r2SCAN gives a free-standing 1.24 nm thick (100) film of cubic CoSi₂ (cobalt disilicide) (space group Fm3̄m, cubic) (9-atomic-layer slab, Si termination on both surfaces, ordered H overlayer adsorbed on the upper one at a coverage of 7.1 atoms/nm²) a vertical distance of hydrogen above the slab's uppermost atom of 1.43 Å and a shortest H–Si adsorbate–substrate distance of 1.49 Å.
HSE06 on r2SCAN geometries predicts that an In atom (bonded to 5 O; 3.19 Å from the defect) at interstitial H (charge +1; as a hydroxyl; nearest metals Ga at 2.4 Å, In at 2.7 Å, Ga at 2.8 Å, Ga at 3.0 Å and In at 3.2 Å) in amorphous In-Ga-O with In:Ga = 2:1 (remark: such values missed their lab check, which had only other elements; a learned potential made the glass) has a ¹¹⁵In nuclear quadrupole coupling constant (C_Q) of -220 MHz.